Computed values

ordered In<sub>0.5</sub>Ga<sub>0.5</sub>Te<sub>0.5</sub>S<sub>0.5</sub> [Ima2] by r2SCAN -> average distance from S to its 2 nearest neighbors 2.297 angstrom